{"compound": "Sc5FePd4", "space_group": "P4/mmm, #123", "method": "MS0", "formation energy from the elements [eV per atom]": -0.83}
{"compound": "ordered ZnS0.25Se0.75", "space_group": "Pmm2, #25", "method": "MACE-MPA-0 (machine-learned potential)", "modulus of rigidity (Hill average) [GPa]": 27.80, "E_Hill [GPa]": 72.20, "Poisson's ratio (Hill)": 0.299, "longitudinal acoustic velocity (polycrystalline average) [km s⁻¹]": 4.480, "isotropic aggregate VS [km s⁻¹]": 2.401, "θD from elastic constants [K]": 281.4}
{"compound": "YSc2InN4", "space_group": "Cm, #8", "method": "DFT (PBEsol)", "isotropic aggregate VS [km s⁻¹]": 4.460, "θD from elastic constants [K]": 637.3}
{"compound": "ordered GaSb0.25As0.75", "space_group": "Cm, #8", "method": "B3LYP", "calculated direct band gap [eV]": 0.763, "measured": "GaSb0.25As0.75 (alloy, F-43m): band gap = 1.08 eV (film, 300 K, photoemission)"}